Simulation summary

hexagonal La2O3 (P-3m1), F on O's site next to a vacancy of O, charge -1, spin 1, on the O site with 6 La at a mean 2.73 Å and the O site with 4 La at a mean 2.39 Å, about Cs symmetry, nucleus: La with 5 O at 2.31 to 2.84 Å and 1 F at 2.95 Å, 3.81 Å from the atom with the most spin, mean of 2 alike by PBEsol on HSE06 geometries (remark: hardly checked against measurements for such a metal; the orbital term is left out, and may be large; the isotropic part lacks core polarization) -> isotropic hyperfine constant a_iso of ¹³⁹La 16.4 MHz, ¹³⁹La dipolar hyperfine term A_dip (A∥ = A_iso + 2A_dip) -6.54 MHz